Computed values

ZnCeB5O10 (P21/c) by r2SCAN+U → effective electron mass in the b direction 14 mₑ
NiCo2Ta (P4/mmm) by r²SCAN (remark: metallic, and in good metals electrons carry most of the heat) → Pugh's ductility index (B/G) 1.80, vl 5.90 km s⁻¹, shear sound velocity 3.33 km s⁻¹, mean acoustic wave velocity 3.71 km s⁻¹, Debye temperature θD 484 K, minimum phonon thermal conductivity 1.3 W m⁻¹ K⁻¹